Simulation summary

According to r2SCAN meta-GGA, Mg₄IrAg₃ [P4/mmm, no. 123] has a states at the Fermi level of 0.26 per eV per atom.
According to r2SCAN meta-GGA, Sc₃GeC [Pm-3m, no. 221] has a nearest neighbours (Sc–C) of 2.22 Å and a nearest neighbours (Sc–Ge) of 3.13 Å.
At the HSE06 hybrid DFT level, MgRhF₅ [C2/c, no. 15] shows a calculated least direct gap of 3.62 eV and a calculated band gap with spin-orbit coupling of 3.57 eV.
According to r2SCAN+rVV10 shifted to the HSE06 gap, C₁₃H₁₁BrF₃NO₄ [P-1, no. 2] has a refractive index at 589 nm (at 40° from b) of 1.53, a refractive index at 589 nm (at 51° from b) of 1.79 and a refractive index at 589 nm (at 30° from a) of 1.80.
At the r2SCAN+U level, trirutile LiV₂F₆ shows a log moment slope with log volume of 0.03 and a hydrostatic bulk modulus of 88.7 GPa.
According to r2SCAN+rVV10, SrAg₃Sb₂ [C2/m, no. 12] has a volume of 24.4 Å³/atom.
At the r2SCAN meta-GGA level, Ca₈Cu₃In₄N₅ [Immm, no. 71] shows a reflectance (450 nm) of 48 %, a reflectance (550 nm) of 47 %, a reflectance (633 nm) of 47 % and a reflectance (650 nm) of 49 %.
At the r2SCAN meta-GGA level, Ni₃VTe₂Se₂ [Cmm2, no. 35] shows a plasma frequency of 1.94 eV, a rms Fermi velocity of 2.47 ×10⁵ m/s, a resistivity times mean free path of 35.6 ×10⁻¹⁶ Ω m², a lowest plasma frequency of 1.89 eV, a highest plasma frequency of 2.04 eV and a resistivity times mean free path along best axis of 34.0 ×10⁻¹⁶ Ω m².
According to r2SCAN shifted to the HSE06 gap, Ba₂ScO₃Cl [P4/nmm, no. 129] has a refractive index at long wavelengths of 1.91, an electronic permittivity of 3.64, a refractive index at 589 nm of 1.94, a birefringence at long wavelengths of 0.027, a birefringence at 589 nm of 0.028 and a Abbe number of 40.
At the r2SCAN+rVV10 level, Ba₂ZnSbS₅ [Cmc2₁, no. 36] shows a density of 4.53 g/cm³.
At the r2SCAN+rVV10 level, the 121Sb Mössbauer spectrum of Gd₅Sb₃ [P6₃/mcm, no. 193] shows an isomer shift against InSb (Sb) of 1.62 mm/s, a quadrupole coupling (Sb) of -2.86 mm/s, a field gradient Vzz (Sb) of 6.51 ×10²¹ V/m² and a field gradient's asymmetry (Sb) of 0.33.
At the r2SCAN+rVV10 level, C₉H₁₄Br₂N₄ [P2₁/m, no. 11] shows an elastic constant (C44) of 7.9 GPa, an elastic constant (C55) of 6.6 GPa, an elastic constant (C66) of 9.9 GPa, an elastic constant (C15) of -1.0 GPa, an elastic constant (C25) of 0.7 GPa and an elastic constant (C35) of -0.9 GPa.